When the reaction O-[C3H9Si]* + Hf(NO3)4 → O-Hf(NO3)3* + [C3H9Si]NO3 at a full inhibitor layer of (dimethylamino)trimethylsilane (bound by SiMe3(NMe2) + H* → SiC3H9* + C2H7N; 2.8 per nm²) on amorphous SiO₂ surface with an OH density of 4.1 nm⁻² (1.45 nm² supercell, gas pressure 10 Pa) is calculated with transition-state theory on r2SCAN+rVV10 (remark: not checked against measurements; one patch of a glass that a learned potential made; the slab has a lower form; with estimated vibrations), the lg(r_net / s⁻¹) per site, competing pathways excluded, T = 150 °C is -17.1, the lg(r_net / s⁻¹) per site, competing pathways excluded, T = 250 °C is -14.3 and the lg(r_net / s⁻¹) per site, competing pathways excluded, T = 350 °C is -12.4.